Computed values

alpha-alumina, (N_O + V_O) complex, C1-symmetric defect with net charge -1 by HSE06 at r2SCAN's lattice -> mean distance from N to 4 Al neighbours (for the defect's N) 1.856 Å